When Ni substituting for Ru (site 2 of 2) in Ru2Rh3Co5 (P3m1) (25% Ni) is calculated with optB86b-vdW, the density of states within about 0.4 eV of the Fermi energy is 1.291 states/eV per atom, the spin polarization P close to the Fermi level is -12.43 %, the net spin magnetization integrated over the cell is 18.45 μB and the maximum site-projected spin moment is 1.762 μB.